Calculated properties

PET-OMat-S (machine-learned potential) gives Hg1 Mg5 S1 Te5 (Cm) a lowest optical phonon at the zone centre (negative if imaginary) of 24.13 cm⁻¹.

GLLB-SC gives HfZrCl8 (P2) (+0.75% biaxial strain in the (001) plane) (remark: doubtful) a hole mass (harmonic mean over directions) of 2.046 m_e.

PBEsol predicts that ordered Cd0.5Zn0.5Te (R3m) has a lowest optical phonon at the zone centre (negative if imaginary) of 33.78 cm⁻¹.

In experiments on unstrained BN (hexagonal, P63/mmc), the density is 2.27 g/cm³ (ceramic, sintered). In experiments on unstrained BN (hexagonal, graphite-type, P63/mmc), a = 2.504 Å. rVV10 gives hexagonal boron nitride (biaxial ε∥ = +2.4%, (0001) plane) a lattice constant a of 2.580 Å, a lattice constant c of 6.682 Å, a density of 2.140 g/cm³, a mean distance to the nearest neighbour of 1.489 Å, a shortest distance from B to its first shell of neighbours of 1.489 Å and a longest distance from B to its first shell of neighbours of 1.489 Å.

PBE predicts that Ba1 Cl1 F1 (F-43m) (P = 4 GPa) has a calculated smallest direct gap of 6.558 eV.

PET-MAD-S 1.6 (machine-learned potential) predicts that Cl6 Cs1 Rb1 Sb1 Tl1 (F-43m) has a lowest optical phonon at the zone centre (negative if imaginary) of -57.97 cm⁻¹.

PBE predicts that a two-dimensional crystal of indium monosulfide (InS) has an electron affinity of 4.65 eV.

r2SCAN gives NbSiC2 (P3m1) a volume of 12.2 Å³/atom.

SevenNet-0 (machine-learned potential) predicts that the Co-Pd compound Co2Pd (Immm) (biaxial ε∥ = +1.5%, (001) plane) (remark: doubtful: it relaxed to a cell whose proportions differ from the given one's by over 8%) has an energy relative to the unstrained cell of 4.215 meV/atom and a mean in-plane stress, positive in tension of 3.497 GPa.

LDA predicts that cubic barium zirconate (Pm-3m) (R3m starting geometry) has a bulk modulus of 175 GPa.

PBE gives ordered Hf0.5Ti0.5O2 (C2/m) (strained +6.75% in shear between [010] and [001]) (remark: doubtful: the cells may differ in a second way, such as a distortion that only some of them made, so their differences needn't come from the stated change) a mean distance to the nearest neighbour of 1.958 Å, a shortest distance from Ti to its first shell of neighbours of 1.888 Å and a longest distance from Ti to its first shell of neighbours of 2.177 Å.

PET-MAD-S 1.6 (machine-learned potential) gives TaVSe5 (Cmcm) (at 6 GPa) a volume of 26.5 Å³/atom.